Formula  Space group  Method  Result
ScNi3Al2  P6/mmm  DFT (r2SCAN)  worst-axis ρ$_{0λ}$ 19.1 ×10⁻¹⁶ Ω m²
Ba$_{2}$Ag$_{3}$Zn$_{4}$Ga  #115  DFT (r2SCAN)  worst-axis ρ$_{0λ}$ 35.4 ×10⁻¹⁶ Ω m²
ordered Cu$_{3}$Ge$_{0.5}$Si$_{0.5}$  #123  DFT (r2SCAN)  worst-axis ρ$_{0λ}$ 8.45 ×10⁻¹⁶ Ω m²
NiRhGa$_{2}$  #123  DFT (r2SCAN)  worst-axis ρ$_{0λ}$ 11.9 ×10⁻¹⁶ Ω m²
WNiRhPt  #119  DFT (r2SCAN)  worst-axis ρ$_{0λ}$ 11.3 ×10⁻¹⁶ Ω m²
BiSn4Te2Se  P2/m  r²SCAN+rVV10  worst-axis ρ$_{0λ}$ 22.5 ×10⁻¹⁶ Ω m²
La$_{2}$YZnO  #123  DFT (r2SCAN)  worst-axis ρ$_{0λ}$ 14.6 ×10⁻¹⁶ Ω m²
Ce3Ru2Au2Si4  Immm  DFT (r2SCAN)  worst-axis ρ$_{0λ}$ 42.5 ×10⁻¹⁶ Ω m²
CuAl  #12  DFT (r2SCAN)  worst-axis ρ$_{0λ}$ 14.1 ×10⁻¹⁶ Ω m²
Pd3Cu7  C2/m  DFT (r2SCAN)  worst-axis ρ$_{0λ}$ 12.0 ×10⁻¹⁶ Ω m²
Hg  #191  DFT (r2SCAN)  worst-axis ρ$_{0λ}$ 41.2 ×10⁻¹⁶ Ω m²
Y$_{3}$PdIn$_{2}$Al$_{3}$  #189  DFT (r2SCAN)  worst-axis ρ$_{0λ}$ 39.6 ×10⁻¹⁶ Ω m²
Er2Ni3Si5  Ibam  DFT (r2SCAN)  worst-axis ρ$_{0λ}$ 35.7 ×10⁻¹⁶ Ω m²
Ti7Sn4  R-3m  DFT (r2SCAN)  worst-axis ρ$_{0λ}$ 145 ×10⁻¹⁶ Ω m²
Ti$_{4}$ZnC$_{2}$Bi  #187  DFT (r2SCAN)  worst-axis ρ$_{0λ}$ 39.5 ×10⁻¹⁶ Ω m²
AgAuZn  #8  DFT (r2SCAN)  worst-axis ρ$_{0λ}$ 9.92 ×10⁻¹⁶ Ω m²
AgCuSe$_{2}$  #12  DFT (r2SCAN)  worst-axis ρ$_{0λ}$ 93.6 ×10⁻¹⁶ Ω m²
In$_{2}$GaSn$_{3}$  #12  DFT (r2SCAN)  worst-axis ρ$_{0λ}$ 11.5 ×10⁻¹⁶ Ω m²
Ba$_{2}$Sr$_{3}$Ga$_{4}$  #14  DFT (r2SCAN)  worst-axis ρ$_{0λ}$ 119 ×10⁻¹⁶ Ω m²
Y$_{8}$Sn$_{5}$Sb  #82  DFT (r2SCAN)  worst-axis ρ$_{0λ}$ 52.0 ×10⁻¹⁶ Ω m²; spin polarization P of the electric current 80 %
Y$_{6}$NiRh  #26  DFT (r2SCAN)  worst-axis ρ$_{0λ}$ 60.7 ×10⁻¹⁶ Ω m²; spin polarization P of the electric current 5 %
LaNi$_{6}$Al$_{6}$  #71  DFT (r2SCAN)  worst-axis ρ$_{0λ}$ 21.3 ×10⁻¹⁶ Ω m²
LuCu$_{3}$Al$_{2}$  #65  DFT (r2SCAN)  worst-axis ρ$_{0λ}$ 12.1 ×10⁻¹⁶ Ω m²
Hf$_{2}$Zn$_{2}$Al  #65  DFT (r2SCAN)  worst-axis ρ$_{0λ}$ 27.1 ×10⁻¹⁶ Ω m²